Calculated properties

HSE06+D3 gives triclinic C9H8BrNO2 (P-1, No. 2) (remark: doubtful) an electron effective mass m* of 2.85 m_e. PET-OMat-S (machine-learned potential) gives Au4In (Imma) a volume per atom of 19.1 Å³/atom. rev-vdW-DF2 predicts that monoclinic SOI2 (P21/c, No. 14) (at 1 GPa) has a lattice constant a of 8.986 Å, a unit-cell parameter b of 6.215 Å, a c lattice constant of 7.980 Å, a mass per unit volume of 4.546 g/cm^3 and a mean distance to the closest neighbouring atom of 2.033 Å. Stillinger-Weber (force field) predicts that Cd6HgS3Te4 (R3m) has an elastic constant C44 of 22.43 GPa, a Poisson's ratio ν_H in the Hill approximation of 0.288, a polycrystalline longitudinal elastic wave velocity v_l of 3.663 km/s, a shear sound speed (polycrystalline) of 2.000 km/s and an elastic-constant Debye temperature T_D of 214.3 K. optB88-vdW gives triclinic Pb2SnSi3C6 (P1, No. 1) a density of electronic states g(E) within roughly 0.4 eV on either side of the Fermi level of 0.106 states/eV per atom. Hartree-Fock gives Cd3Zn2S3Te2 (I-4m2) a calculated minimum vertical band gap of 7.391 eV. PET-OMat-S (machine-learned potential) predicts that NaHg (R-3m) (at 4 GPa) has an enthalpy relative to the Pmma phase of 90.42 meV/atom. r2SCAN+rVV10 predicts that rhombohedral Ca2MnCl6 (R-3, No. 148) has an isotropic shear modulus μ (Hill approximation) of 10.93 GPa, a Young's modulus E in the Hill approximation of 27.71 GPa, an elastic constant C11 of 55.94 GPa, an elastic constant C12 of 15.75 GPa, an elastic constant C13 of 9.35 GPa and an elastic constant C33 of 20.74 GPa.